crystal	symmetry	case	method	remark	result
O diffusion along the coincidence interface of Ir(111) with β-Si3N4(0001)	-	matched at 25:3 surface cells, rotated by 30°, Si3N4 strained by 3.2% and 3.2%	PBEsol	the same calculation in r2SCAN missed its lab check; an idealized interface; metastable, as the host can rebuild around the defect; some host atoms leave their sites in the lowest form	excess energy of O on an interstitial site over the most favorable O configuration there 0.02 eV
zirconium(IV) carbide (ZrC)	Fm-3m, #225	in shear on (110) along [1-10], other stresses relaxed	r2SCAN	past the first instability in r2SCAN	elastic strain energy per atom at a shear strain of 35% 603.7 meV per atom